DFT results

post-reactive complex for RuH2Cl2 + AlH3 → RuH3Cl + AlH2Cl (ligand exchange, gas phase), triplet multiplicity / ωB97X-D3(BJ) / Al-Cl distance (bond that the reaction forms): 2.16 Å / Al-Cl Mayer bond order (bond that the reaction forms): 0.94
product complex of the gas-phase ligand exchange TiHCpCl2 + AlH3 → TiH2CpCl + AlH2Cl, singlet state / ωB97X-D3(BJ) / Al-Cl distance (bond that the reaction forms): 2.12 Å / Al-Cl Mayer bond order (bond that the reaction forms): 1.10